Simulation summary

crystal  system  functional  remark  O K-edge absorption onset at a cross section of 0.25 Mb [eV]  spectral centroid Ec of the oxygen K-edge absorption in the range 528 to 548 eV [eV]  O K-edge XAS peak position (1st of 3 peaks) [eV]  energy of the 2nd of 3 maxima in the oxygen K-edge X-ray absorption spectrum [eV]  photon energy at the 3rd of 3 O K-edge absorption maxima [eV]
amorphous InGaZnO4 of low density (5.24 g/cm³)  O atom (neighbours Ga at 1.88 Å (which has 4 O), In at 1.99 Å (4 O), Zn at 2.01 Å (4 O)), defect-free, quenched sample 3, 1 eV broadening, energy scale calibrated to ZnO's measured peak  r²SCAN with a full core hole  such values missed their lab check; a learned potential made the glass  530.71  538.73  531.1  535.6  543.5